compound, symmetry, functional, volume [Å³/atom]
AlTm2Ge2, No. 127, r2SCAN, 20.1